{"compound": "a Si dangling bond (backed by three Si) with added H near the interface of SiO2 on Si(001)", "system": "0.8 Å into the Si from interface 2", "method": "HSE06 hybrid DFT", "remark": "one site in one model; a lower structure may be missing; this method missed its lab check", "BE w.r.t. interstitial H at 7.1 Å into Si (BE > 0 if bound, E_F = E_VBM of Si) [eV]": 2.01, "H binding energy referenced to an interstitial site 7.1 Å inside the Si (Fermi level at the center of the Si bandgap, positive if favorable) [eV]": 2.57, "binding energy relative to interstitial H at a depth of 7.1 Å in the Si (positive if bound) with the Fermi level at the Si conduction band minimum [eV]": 2.17}